DFT results

Ir (No. 225), free-standing 1.09 nm thick (110) film, 8 atomic layers thick, top surface covered by an ordered fluorine overlayer at 9.5 atoms nm⁻², T = 300 K, current ∥ [1-10]
functional: r2SCAN meta-GGA
remark: not checked against measurements; magnetic here, unlike the bulk, perhaps spuriously; functionals differ widely on its moments
ballistic conductance per width: 17.8 G₀/nm
ballistic conductance per cross-sectional area: 1.27 ×10¹⁵ S/m²
ratio to the bulk's ballistic conductance per area: 0.633
ratio to the bulk's conductivity (at the same constant relaxation time): 0.459
share of the ballistic conductance in the majority spin channel: 52 %

fluorinated bixbyite In2O3(111) with 3.4 F/nm², ligand transfer F* + Sn(acac)2 → acac* + SnF(acac), which hands acac to a top In atom (originally bonded to 3 O and 3 F), 1.78 nm² slab cell
functional: r2SCAN+rVV10
remark: not checked against measurements
adsorption energy before reaction (negative if bound): -1.58 eV
reaction energy (from the separated reactants to the adsorbed products, before desorption): -2.06 eV
reaction energy (from the separated reactants to the separated products, in the surface's lowest form found): -0.55 eV

amorphous SiBCN with 8 at.% H (Si28B24N54C8H10 model), reaction Si-N + NH3 → Si-NH2 + H-N of one molecule with one Si-N bond, mean of representative bonds, n = 3
functional: r2SCAN on r2SCAN+rVV10 geometries
remark: barely checked against measurements; the glass is a bond-switching model; this glass's gap and easiest reactions may be those of defects; probably about 0.2 eV too low, to judge by coupled cluster on molecules; many such bonds gave no path; at some sites the attacked bond doesn't fully break
transition-state energy (relative to the free gas and the empty glass): 3.80 eV
activation barrier (from the molecule's lowest state beside the bond): 2.70 eV

adsorbate-free Rh (111) facet, surface Rh atom (bonded to 9 Rh, and to Cl and Al of the adsorbate; 0.1 Å above the adsorbate-free surface's top heavy atom; one of 2 alike) beside intact adsorbed AlCl3, adsorption density 1.01 nm⁻²
functional: r2SCAN ΔSCF on r2SCAN+rVV10 geometries
remark: its lab check passed, but had no case like this; at best metastable, as a reacted form is lower
core-level Rh 3d5/2 binding energy (from the Fermi level, calibrated to one measured line): 307.00 eV
core-level Rh 3d5/2 binding-energy shift (relative to the substrate's own line): -0.22 eV
initial-state part of the Rh 3d5/2 shift (relative to the substrate's own line): -0.32 eV
final-state (screening) part of the Rh 3d5/2 shift (relative to the substrate's own line): 0.10 eV

dissociation of gaseous MoCl(CO) into MoCl and CO
functional: r2SCAN-D4//ωB97X-D3(BJ)
remark: not checked against measurements
bond dissociation energy at 0 K: 1.67 eV

amorphous oxide of In and Zn in the atomic ratio 1:1, H atom (neighbours Zn at 1.74 Å (which has 4 O), Zn at 1.76 Å (4 O); nearest O at 2.30 and 2.36 Å) with the most spin in its sphere at interstitial H (charge 0; as H on metal; nearest metals Zn at 1.7 Å, Zn at 1.8 Å, In at 3.0 Å, In at 3.1 Å and Zn at 3.2 Å)
functional: r2SCAN meta-GGA
remark: a learned potential made the glass; the structure isn't a minimum in HSE06; this form is never the stable one in HSE06
isotropic ¹H hyperfine coupling: 688 MHz
principal ¹H hyperfine value (smallest in size): 685 MHz
principal ¹H hyperfine value (middle in size): 688 MHz
principal ¹H hyperfine value (largest in size): 690 MHz

Ru2Al3 (No. 139), Ru-on-Al antisite defect, 2a sublattice of Al
functional: RPBE + defect scattering theory
remark: not checked against measurements
residual resistivity in the dilute limit (averaged over directions): 61.3 μΩ cm per at.%

amorphous HfO2 surface with OH at an areal density of 6.7 nm⁻², C atom (in CH3O3S; bonded to 3 H and S) of reacted MeSO3H (split into CH3O3S (on Hf) and H (on O)), adsorption density 0.84 nm⁻²
functional: PBEsol ΔSCF on r2SCAN+rVV10 geometries
remark: not checked against measurements; one small patch, and a learned potential made the glass; other products may be lower
core-level C 1s binding-energy shift (relative to C bonded to 3 H and S in gaseous MeSO3H): -1.79 eV

the reaction SiH2* → SiH* + H* on Si-terminated Mo3Si(110)
functional: rev-vdW-DF2
remark: not checked against measurements
reaction energy (each species adsorbed separately): 0.23 eV

fluorine substituting for oxygen in amorphous gallium zinc oxide with Ga:Zn = 2:1, site: O, original coordination: 2 Ga (1.82, 1.84 Å) + 1 Zn (1.95 Å), Fermi level: CBM, reference states: ½F2 and ½O2
functional: HSE06 (relaxed in HSE06)
remark: a learned potential made the glass; not checked against measurements; one site in one model; includes a lasting rearrangement of the glass
formation energy (charge +1): -0.24 eV
formation energy (charge -1): 0.46 eV

Mo (No. 229), randomly placed interstitial C atoms, 12.0 defects per 100 lattice sites
functional: DFT (PBEsol)
typical distance from C to the nearest C: 3.49 Å
typical distance from C to the nearest Mo: 1.99 Å
typical distance from Mo to the nearest Mo: 2.61 Å

process SiF(OH)2(CH3) + H2O → CH4 + SiF(OH)3 in the aqueous phase, 1 molar in pure water, molecules treated as undissociated, explicit solvent omitted
functional: ωB97M-V/SMD//B3LYP-D4
remark: checked against only a few measurements
Gibbs energy of reaction at 25 °C: -93.9 kJ/mol
electronic energy of reaction: -82.8 kJ/mol

reduced-density amorphous InGaZnO4 (ρ = 4.75 g cm⁻³), Ga atom (with a share of the trapped electrons; neighbours O at 1.82, 1.91 and 2.03 Å; nearest metal Zn at 2.49 Å; 2.35 Å from the defect) at an O vacancy (charge 0; the missing O was bonded to 2 Ga and 1 Zn; nearest metals Ga at 2.1 Å, Ga at 2.4 Å, Zn at 2.6 Å, In at 3.6 Å and In at 3.6 Å)
functional: HSE06 on r2SCAN geometries
remark: such values missed their lab check; a learned potential made the glass
quadrupole coupling C_Q of ⁷¹Ga: -28.7 MHz
field-gradient asymmetry η: 0.61

gas-phase dissociative ionization e⁻ + HfCpF3 → HfF3⁺ + Cp + 2 e⁻
functional: B2GP-PLYP-D3(BJ)//ωB97X-D3(BJ)
remark: not checked against measurements
thermochemical threshold energy at 0 K: 12.54 eV

gas-phase abstraction from ZrCl4 by CH3 to form ZrCl3 and CH3Cl
functional: r2SCAN-D4//ωB97X-D3(BJ)
remark: the same calculation in ωB97M-V missed its lab check on transition metals' reaction enthalpies
reaction enthalpy at 298 K: 146.5 kJ/mol

LaF3 (0001), reaction La(py)* + pyridine(g) → La(py)2* (py = pyridine) at a top La atom (originally bonded to 9 F), 1.33 nm² slab cell
functional: r2SCAN+rVV10
remark: not checked against measurements; a state may be metastable
reaction energy of the ligand's uptake: 0.04 eV